Calculated properties

Q: What does rVV10 give for the (100) surface of Ag2Al2SSe3 [C2] (10.8 Å film)?
A: The valence band maximum below the vacuum level is 6.26 eV.

Task: estimate the vdW-DF2 result for CaPSe3(100) surface [P2_1/c] (11.3-Å-thick slab).
Answer: valence band maximum below the vacuum level 5.75 eV

Task: estimate the GGA-PBEsol result for SrAgP(11-20) surface [P6_3/mmc] (6.5-Å-thick slab).
Answer: valence band maximum below the vacuum level 3.99 eV

Q: What does HISS give for Mg2CdZnSe4(010) surface [Cm] (6.3-Å-thick slab)?
A: The valence band maximum below the vacuum level is 6.86 eV.

Task: estimate the optB88-vdW result for the (110) surface of Sn4SeTe3 [P2/c] (11.1 Å film).
Answer: valence band maximum below the vacuum level 4.20 eV

Task: estimate the r²SCAN+rVV10+SOC result for LaNbO4(101) surface [I4_1/a] (14.6-Å-thick slab).
Answer: valence band maximum below the vacuum level 5.63 eV

Q: What does GGA-PBEsol give for In3P2As(010) surface [Cc] (18.9-Å-thick slab)?
A: The valence band maximum below the vacuum level is 5.03 eV.

Q: What does GGA-PBEsol give for the (010) surface of AgIn2Te3I [Cm] (8.9 Å film)?
A: The valence band maximum below the vacuum level is 5.06 eV.

Q: What does HSE give for CdGa4Sb4S(11-20) surface [R3m] (6.4-Å-thick slab)?
A: The valence band maximum below the vacuum level is 5.16 eV.

Task: estimate the LDA result for the (11-20) surface of Pb3Sn2Se4Te [R3m] (6.5 Å film).
Answer: valence band maximum below the vacuum level 4.80 eV

Task: estimate the HSE result for a film, in (010) orientation, of BeZnTe2 (film thickness ca. 8 Å, Miller–Bravais indices {11-20} in the hexagonal parent, S substitution at the outermost Te positions).
Answer: valence band maximum below the vacuum level 6.13 eV

Task: estimate the r²SCAN result for HgZnSeTe(11-20) surface [P3m1] (10.7-Å-thick slab).
Answer: valence band maximum below the vacuum level 5.34 eV

Q: What does r²SCAN+D3(BJ) give for CdSiPAs(010) surface [Cc] (4.1-Å-thick slab)?
A: The valence band maximum below the vacuum level is 5.72 eV.

Task: estimate the GGA-PBEsol result for InGaP2(010) surface [Cm] (8.0-Å-thick slab).
Answer: valence band maximum below the vacuum level 5.30 eV

Task: estimate the HSE result for MgCdTe2(110) surface [Pmc2_1] (11.9-Å-thick slab).
Answer: valence band maximum below the vacuum level 6.07 eV

Q: What does HSE give for K2UO4(001) surface [I4/mmm] (6.6-Å-thick slab)?
A: The valence band maximum below the vacuum level is 4.73 eV.